LDA run on Pb2SSeSn2Te2 in P2/m (remark: doubtful: it includes the strain energy of another functional's geometry) finished: mixing enthalpy with respect to P2/m PbSnSeTe and P2/m PbSnSTe = 5.874 meV per atom